Formula, Symmetry, Case, Method, Remark, Result
B1 zirconium(III) nitride, -, +1.5% biaxial strain in the (110) plane, vdW-DF, without LO-TO splitting, top zone-centre optical mode 452 1/cm
Au2Cu2InSb, I4mm, -, GGA-PBE, -, formation energy per atom -0.04 eV/atom
Fe2Co2Pt3, I4mm, -, DFT-LDA, -, total magnetic moment per atom 1.44 μB/atom
InGa3Te4, P3m1, -, PBE0, -, calculated Eg 1.46 eV